indium selenide (In$_2$Se) [#166] (on the lattice of In2S) was studied in PBEsol, where its frequency of the lowest Γ-point optical mode (negative values denote imaginary frequencies) equals 55.90 cm^-1.

C$_2$NO$_3$Y$_6$ [#12] (at 6 GPa) was studied in r2SCAN, where its frequency of the lowest Γ-point optical mode (negative values denote imaginary frequencies) equals 150.0 cm^-1.

Within PBEsol, scandium hafnium tin carbide (Sc$_2$HfSnC) [#123] is found to have a frequency of the lowest Γ-point optical mode (negative values denote imaginary frequencies) of 123.1 cm^-1, a phonon contribution to the basal-plane electrical resistivity at 300 K of 30.08 μΩ·cm, a c-axis ρ$_e$-ph at 300 K of 29.59 μΩ·cm, an electron-phonon interaction constant lambda of 0.310 and a conduction-electron mean free path at 300 K of 5.467 nm.

Within PET-OMat-S (machine-learned potential), lanthanum platinum tin silicide (LaPtSn$_2$Si) [#107] is found to have a frequency of the lowest Γ-point optical mode (negative values denote imaginary frequencies) of 67.35 cm^-1.